First-principles data

Q: What does LDA give for Ta₂Nb₄C₃ (tantalum niobium carbide) (P3m1, no. 156)?
A: The density of states within about 0.2 eV of the Fermi energy is 0.350 states/eV per atom.

Q: What does PBEsol give for V₂Zr₂C₃Si (Imm2, no. 44)?
A: The density of states within about 0.2 eV of the Fermi energy is 0.436 states/eV per atom.

Q: What does HSE06 give for Na₂Cu₂ZrTe₄ (sodium copper zirconium telluride) (C2/m, no. 12)?
A: The volume per atom is 26.0 Å³ per atom.

Task: estimate the PBEsol result for CaAg₂Se₂ (calcium silver selenide) (I4/mmm, no. 139).
Answer: median energy of optical transitions 3.116 eV

Q: What does PET-OMat-S (machine-learned potential) give for D022 InPd₃ (+2.25% uniaxial strain along [110])?
A: The total energy per atom referenced to zero strain is 2.026 meV atom⁻¹ and the uniaxial normal stress (compression negative) is 1.690 GPa.

Task: estimate the HSE06 result for intermetallic Zn₂PtAg (P4/mmm, no. 123).
Answer: density of states within about 0.2 eV of the Fermi energy 0.229 states/eV per atom

Task: estimate the PET-OMat-S (machine-learned potential) result for intermetallic WRuCoPd (Pmmm, no. 47).
Answer: Voigt–Reuss–Hill shear modulus 130.6 GPa, Young's modulus (Voigt–Reuss–Hill average) 332.3 GPa, Poisson's ratio ν_H in the Hill approximation 0.272, polycrystalline P-wave velocity 5.540 km/s, S-wave velocity of the polycrystalline material 3.102 km/s and θ_D from elastic constants 428.9 K

Task: estimate the PBEsol result for intermetallic CdZnSn (P6₃mc, no. 186).
Answer: density of states within about 0.2 eV of the Fermi energy 0.385 states/eV per atom, intraband plasma frequency ω_p (isotropic average) 7.081 eV, ω_p (basal plane) 7.233 eV, ω_p ∥ c 6.767 eV, direction-averaged ρλ 10.51 10⁻¹⁶ Ω m² and ρ_0λ within the basal plane 10.30 10⁻¹⁶ Ω m²

Q: What does r2SCAN give for CsRb3Tl2In2Te4 (Pm) (remark: without LO-TO splitting)?
A: The highest phonon wavenumber at q = 0 (without LO–TO splitting) is 126 1/cm.

Task: estimate the DD-RSH-CAM result for In2H2O2SeS (Pm).
Answer: calculated minimum direct energy gap 2.619 eV

Q: What does PET-MAD-S 1.6 (machine-learned potential) give for SrAg₆F₈ (strontium silver fluoride) (R3̄, no. 148)?
A: The bulk modulus K is 62 GPa.

Q: What does HISS+SOC give for TiPdZnIn (F-43m)?
A: The density of states within about 0.2 eV of the Fermi energy is 0.380 states/eV per atom and the average electron speed at the Fermi level is 5.392 10⁵ m/s.